First-principles data

Crystal & Functional & Remark & Result \\
\hline
the reaction MoO(C6H6)* → Mo(C6H6)* + O* on Mo(321) & r2SCAN+rVV10//rev-vdW-DF2 & the same calculation in rev-vdW-DF2 missed its lab check; only an estimate, as no saddle converged & activation barrier from the adsorbed reactant 0.79 eV \\
dissociation step *HCOOH → *HCO + *OH on the (10-11) facet of Ru & RPBE//rev-vdW-DF2 & - & activation barrier from the adsorbed reactant 0.12 eV; energy of the transition state relative to the gas-phase reactant 0.11 eV \\